Calculations on a surface Ru atom (bonded to 6 Al and 4 Ru, and to F and Ta of the adsorbate; 0.1 Å above the adsorbate-free surface's top heavy atom; one of 2 alike) beside intact adsorbed TaF5 on bare RuAl(110) (coverage 1.00 per nm²) with RPBE ΔSCF on r2SCAN+rVV10 geometries (remark: its lab check passed, but had no case like this) yield a XPS chemical shift of Ru 3d5/2 from the substrate component of 0.16 eV.